Task: estimate the HSE06 result for a Ga dangling bond with N_3 back-bonding and an added Cl, near the SiO2/GaN interface on the polar faces (depth 0.6 Å in the GaN, Ga-polar (0001) face against SiO2, interface 1) (remark: one site in one model; the site was built around H, so may be tight; a lower structure may be missing; the passivant doesn't stay bonded at the defect; the defect moves or rebonds away from this site; not checked against measurements).
Answer: E_b(Cl) at constant q = 0 (vs. free Cl atom, E_b > 0 means bound) 3.75 eV, E_b(Cl) at constant q = -1 (vs. free Cl atom, E_b > 0 means bound) 3.79 eV, E_bind(Cl) (relative to the isolated atom, ε_F at the VBM of GaN, positive if exothermic) 0.82 eV, chlorine binding energy referenced to the isolated atom (Fermi energy at the center of the GaN bandgap, positive if favorable) 2.43 eV and binding energy relative to an isolated Cl atom with the Fermi level at the conduction band minimum of GaN (positive = bound) 3.75 eV

Q: What does r²SCAN ΔSCF on r²SCAN+rVV10 geometries give for an F atom (bonded to 2 Cu of the surface) of reacted NF3 (split into NO (with O from the slab, with no bond to the surface) and 3 × F (on Cu)) on Cu2O(111) (clean surface) (surface coverage 0.81 nm⁻²) (remark: not checked against measurements; another termination may be more stable; the surface is metastable, as it has a lower form; includes a rearrangement of the slab; other products may be lower)?
A: The initial-state term of ΔE_B(F 1s) relative to F attached to N in NF3 gas is -3.37 eV.

Task: estimate the r²SCAN result for substitutional Si on the In site neighboring substitutional Si on the In site in bixbyite In2O3 in #206 (charge +2, C1 symmetry, local vibrational mode: the 4th highest of 8 found about its light atoms) (remark: its lab check passed, but had no case like this; further local modes may be missing).
Answer: Δω_harm (²⁸Si → ³⁰Si, both defect Si atoms) -8.1 1/cm and harmonic wavenumber shift Δν for ¹⁸O-for-¹⁶O substitution at one oxygen atom 1.69 Å from the defect's silicon -17.7 1/cm

Q: What does RPBE//rev-vdW-DF2 give for the reaction ZrF* + H* → Zr* + HF* on Si-terminated ZrSi2(021) (axes c < a < b) (remark: this method puts whole depositions too far uphill)?
A: The reaction energy with each species adsorbed separately is 2.54 eV.

Task: estimate the RPBE//r²SCAN+rVV10 result for the reaction Al(CF3COO)2* + F* → Al vacancy + AlF(CF3COO)2(g) at a top Al atom (originally bonded to 3 F and 3 O) on fluorinated α-Al2O3(0001), with 10.2 F per nm² (in a rebuilt form of the surface, 1.37 nm² cell) (remark: not checked against measurements; the surface has many rebuilt forms, and lower ones may exist).
Answer: E_des of the etch product 3.21 eV

Q: What does HSE06-D3(BJ)//r²SCAN+rVV10 give for the ligand transfer F* + AlCl(CH3)2 → Cl* + AlF(CH3)2, which hands Cl to a top Hf atom (originally bonded to 6 F) on HfF4(-111) surface (1.78 nm² surface cell) (remark: r2SCAN+rVV10 missed its lab check on barriers; a higher saddle may lie on the way; a lower path may exist)?
A: The activation energy from the adsorbed state is 0.20 eV, the E_TS relative to the separated reactants is -1.44 eV and the E_TS − E_products(ads) is 0.14 eV.

Q: What does r²SCAN give for an extra Ir atom in amorphous SiOₓ with x = 1.75 (charge 0, mean over cells) (remark: not checked against measurements; the glass is a bond-switching model)?
A: The barrier to diffuse 10 Å from its lowest-energy site is 3.21 eV.

Task: estimate the r²SCAN on HSE06 geometries result for substitutional Zr on the La site neighboring a native O interstitial in hexagonal La2O3 (charge +2, spin 1/2, about C1 symmetry, nucleus: La with 8 O at 2.30 to 2.88 Å, 2.88 Å from the atom with the most spin) (remark: the isotropic part lacks core polarization).
Answer: A_iso(¹³⁹La) -12.3 MHz and anisotropic ¹³⁹La hyperfine coupling constant b (A∥ = a + 2b) -1.17 MHz

Q: What does PBE0-D3(BJ)/SMD//B3LYP-D4 give for HF-mediated scission, with H3O⁺ present, of the Ge-Ge σ bond in Ge(GeH3)2(OH)-GeH3 in water (cluster model of germanium) (direct mechanism without adduct formation, not the lowest-energy route found, 3 extra explicit waters, 1 mol L⁻¹ pre-associated etchant) (remark: this method missed its lab check; ωB97M-V's barriers for Ge and SiGe are far above those from measured etch rates)?
A: The ΔG‡ at 25 °C (maximum rise in G from the reactants or any prior minimum) is 154.9 kJ mol⁻¹.

Q: What does ωB97M-V/SMD//B3LYP-D4 with no outer waters give for the aqueous [Cu(NH3)4(H2O)]³⁺ ion (square pyramid, multiplicity 1)?
A: The ε_HOMO is -12.218 eV, the E_LUMO (possibly a diffuse state) is -3.229 eV, the gas-to-solution transfer energy (continuum solvent model) is -1935.4 kJ mol⁻¹ and the dipole moment μ about the centre of mass is 2.29 D.

Task: estimate the r²SCAN+rVV10 result for the reaction Zn-O + H2 → Zn-H + H-O of one molecule with one Zn-O bond in ZnSnO3 in non-crystalline form (for one 1.99 Å Zn–O linkage taken as typical, its attacked Zn having 4 bonds to O and its outgoing O bridging 4 Zn at 90°, 109° and 113° to the linkage) (remark: this method missed its lab check on reaction energies; a learned potential made the glass; other bonds change too; the search is unsure in glasses with a metal; reducing the cations instead may be far more favourable).
Answer: ΔE_r with respect to the isolated gas molecule and the empty glass host (exothermic if < 0) 0.80 eV

Task: estimate the r²SCAN result for monoclinic β-Ga2O3 (C2/m) with 2.5% of the Ga atoms replaced by Ta (9.5×10²⁰ cm⁻³) (neutral impurity under periodic boundary conditions, site surrounded by 6 O, site-symmetry group m (C_s), cell held at the undoped r2SCAN lattice, without spin-orbit coupling) (remark: the same calculation in HSE06 missed its lab check).
Answer: m*_opt along a (rigid-band model of the undoped host at the same electron density) 0.436 mₑ, electron optical effective mass along b from the rigid bands of the pristine host at equal carrier density 0.424 mₑ and c*-axis optical effective mass of the pure host with the Fermi level rigidly shifted to give the same electron density 0.417 mₑ

Task: estimate the DD-PBE0 on HSE06 geometries result for C on O's site next to Lu on Hf's site in monoclinic HfO2 in P21/c (charge 0, spin 1/2, on the O site with 3 Hf at a mean 2.08 Å, about C1 symmetry).
Answer: total spin-up minus spin-down population of the C atoms 0.72 electrons, total spin-up minus spin-down population of the Hf atoms 0.07 electrons, total spin-up minus spin-down population of the Lu atoms 0.00 electrons and total spin-up minus spin-down population of the O atoms 0.21 electrons

Q: What does HISS + one-dimensional multiphonon theory with HSE06 coupling give for substitutional Mn on the B site in cubic BAs in #216 (spin magnetic moments of 4 and 5 μB in charge states 0 and -1, respectively) (remark: from an extrapolated curve; other routes probably dominate; such values missed their lab check badly, and real capture can be far faster)?
A: The hole capture cross-section σ_p at 300 K via direct multiphonon emission, defect charge q = -1 before capture is 6.4e-18 cm².

Q: What does LAK ΔSCF on r²SCAN geometries give for an In atom (neighbours O at 2.15, 2.18, 2.19, 2.20, 2.22 and 2.41 Å; nearest metal In at 3.09 Å) in amorphous In-Ga-Zn oxide (In:Ga:Zn = 2:1:2) (defect-free, quenched sample 7) (remark: not checked against measurements; a learned potential made the glass)?
A: The In 3d core-level binding energy shift relative to the In average in the defect-free film is 0.35 eV.

Q: What does r²SCAN-D4/SMD//B3LYP-D4 with no outer waters give for the aqueous conversion of [Zr(C6H5O3)(OH)3(H2O)] (distorted octahedral, singlet, ligand bound by 1 carbonyl O and 1 phenolic O) to [Zr(C6H5O3)(OH)3(H2O)2] (pentagonal bipyramidal, singlet, ligand bound by 1 carbonyl O and 1 phenolic O) (balanced by liquid water; ligand, in any protonation state: maltolate) (remark: not checked against measurements)?
A: The standard Gibbs energy change at 25 °C is 24.6 kJ mol⁻¹.

Task: estimate the HSE06 result for interstitial W in zinc-blende GaAs in F-43m (charge +2, spin 1, about C3v symmetry, nucleus: W with 4 Ga at 2.56 to 2.69 Å and 6 As at 2.78 to 2.85 Å, part of the defect and with the most spin).
Answer: integrated spin magnetization in the atom's Voronoi volume 1.446 electrons, PAW-sphere s spin population of the atom 0.089 electrons, PAW-sphere p spin population of the atom 0.003 electrons and d-projected spin magnetization within the atom's PAW sphere 1.153 electrons

Q: What does HSE06 give for substitutional Zr on the Al site neighboring an Al vacancy in AlN (charge -1, spin 1/2, about C1 symmetry, nucleus: N with 3 Al at 1.87 to 1.89 Å, with the most spin)?
A: The PAW-sphere p spin population of the atom is 0.522 electrons.

Task: estimate the r²SCAN result for an O vacancy with added 2 H near the interface of amorphous Al2O3 on β-Ga2O3(-201) (3.1 Å into the amorphous Al2O3 from interface 1) (remark: one site in one model; one charge is only metastable; the passivant doesn't stay bonded at the defect; its depth differs with its charge; the same calculation in HSE06 missed its lab check).
Answer: (+4/+3) CTL referenced to the VBM of β-Ga2O3 3.87 eV

Task: estimate the rev-vdW-DF2 result for Al-terminated D0₂₃-ZrAl3(110) with adsorbed Al(N(CH3)2)(C2H5)2 (remark: this method missed its lab check; some starts fell apart, so it may be short-lived).
Answer: adsorption energy E_ads (negative = bound) -2.13 eV and formation energy taking Al(s), CH4(g), NH3(g) and H2(g) as the reference states 2.34 eV

Q: What does PBEsol ΔSCF on HSE06 geometries give for an O atom (bonded to 2 Si at 1.60 to 1.72 Å with an angle of 138°; 3.4 Å from the defect's centre; 0.1 Å into the amorphous SiO2 from the interface) at interstitial H (charge -1; 2.6 Å into the Si from the interface) in a stack of SiO2/Si(110) stack (remark: atoms' shifts narrowly missed their lab check; one small model of the interface)?
A: The change in the same atom's O 1s binding energy on introducing the defect is -1.05 eV, the initial-state contribution to the O 1s core-level shift relative to the same atom without the defect is -0.90 eV and the ΔE_B^final(O 1s), screening term only, vs. the same atom without the defect is -0.15 eV.

Task: estimate the r²SCAN + T-matrix and Boltzmann transport result for interstitial Ni in 4H-SiC in P63mc (4H polytype, charge +1, 1 unpaired electron, no free-carrier scattering, averaged over directions) (remark: this method missed its lab check on dopants that give free carriers; the defect's scattering is probably a little low; leaves out scattering by the defect's spin or reorientation; rough, as it's largely extrapolated to long waves; rough, as its electronic state depends on the k-points).
Answer: k_L (300 K, defect conc. 1e21 cm⁻³) 60.4 W/m-K

Task: estimate the PBEsol result for B-for-Si substitution at the commensurate tetragonal MoSi2(110)/β-Si3N4(0001) interface (one solute atom per 0.53 nm², with Si3N4 strained 3.1% and 2.8% to fit a 3:1 surface-cell match at 29.9° rotation) (remark: the same calculation in r2SCAN missed its lab check; an idealized interface, with no sites tried inside the Si3N4; the fracture surfaces are metastable; holds only for this coverage, as the guest rebuilds the face; includes a transfer of charge that parted faces wouldn't have).
Answer: free-surface minus interface segregation energy per solute atom (Rice-Wang, negative = embrittling), with the solute on the Si3N4 fracture surface -0.68 eV

Task: estimate the rev-vdW-DF2 result for the reaction IrCp(CO)2* → Ir(CO)2* + (Cp)* on Ir(111) precovered with 3.7 NH per nm² (surface cell area 1.61 nm²) (remark: this method missed its lab check on clean surfaces' barriers; the layer has a lower arrangement that the search missed; the search may have missed a lower arrangement of the layer).
Answer: apparent activation energy relative to the gas-phase reactant -2.47 eV and change in apparent activation energy relative to the clean surface, both measured from the gas phase 0.68 eV